Simulation summary

At the r2SCAN level, YTi4N5 in P21/m shows an atomic volume of 10 Å3/atom.
At the r2SCAN level, the (1 1 2) face of TiO2 in P42/nmc shows an E_vac − E_VBM of 7.8 eV. When TiO2 (phase not stated) is measured, the ionisation energy is 7.3 eV.
According to r2SCAN+rVV10, the (11-20) face of WO3 in R3c has a γ_surf of 1.3 J/m².
According to r2SCAN, YFe2SiC in Cmcm has a bulk elastic modulus of 143 GPa.
According to r2SCAN+rVV10, the (1 0 3) face of As2TeSeS in P21/m (remark: perhaps lowered by a distortion) has a γ_surf of 0.1 J/m².
At the r2SCAN level, RbNaZn2Se3 in Pccn (non-spin-polarized) shows an atomic volume of 26 Å3/atom.
According to r2SCAN, Sc4MgSi2 in Ibam has an atomic volume of 21 Å3/atom.
At the r2SCAN level, the (0 0 1) face of LiPt2Al in P4/mmm shows a workfunction of 3.4 eV.
According to r2SCAN+rVV10, MgTe in Fm-3m has a bulk elastic modulus of 52 GPa.
At the r2SCAN level, SrIn2RuO6 in P63 shows a ΔEf of -1.9 eV atom⁻¹.
At the r2SCAN level, the (2 1 0) face of Ti2P in Pnma shows a workfunction of 4.0 eV.
According to r2SCAN+rVV10, La2MgTe4 in I212121 (non-spin-polarized) has a ΔEf of -1.6 eV atom⁻¹.
At the r2SCAN level, SrInO2(NO2) in P-1 shows a ΔEf of -1.7 eV atom⁻¹.
At the r2SCAN+U level, Ni2V2O7 in C2/c shows a bulk elastic modulus of 94 GPa.
According to r2SCAN, Ru2Cu4Si in I4/mmm has an atomic volume of 12 Å3/atom.
According to r2SCAN, K2ReCl2F4 in Cmc21 has a ρ of 3.42 g/cm³, a formation energy ΔEcp relative to the most competing phases of 22 meV/atom and an E_coh of 4.06 eV atom⁻¹.
According to r2SCAN, MnSb in F-43m has a ΔEf of 0.1 eV atom⁻¹. Experiment gives MnSb (hexagonal, P63/mmc) a formation enthalpy of -27.2 kJ/mol (298 K).
At the r2SCAN+rVV10 level, Nd2Pd3Sb4 in P4/nmm shows a ΔEf of -0.9 eV atom⁻¹.
According to r2SCAN+U, Li8Mn3Si4O15 in Cm (remark: the magnetic order is undecided) has a FM stabilisation energy against the most favourable competing order of -174 meV per magnetic atom.
According to r2SCAN, the (410) surface of Mn3Pd4In in Pmma has a γ_surf of 1.3 J/m².
According to r2SCAN, YScAl2O6 in Pmc21 has a ρ of 4.83 g/cm³, a formation energy ΔEcp relative to the most competing phases of 41 meV/atom and an E_coh of 6.82 eV atom⁻¹.
According to r2SCAN+U, the (01-12) surface of MnF3 in R-3 has a γ_surf of 0.5 J/m².
At the r2SCAN level, Ti6Fe7Zn5 in P-3m1 shows a site magnetic moment (max.) of 2.64 μB, a spontaneous magnetization of 0.38 T and a magnitude of the spin polarisation P at the Fermi energy of 9 %.
According to r2SCAN+rVV10, YBiSnO6 in P321 has an atomic volume of 13 Å3/atom.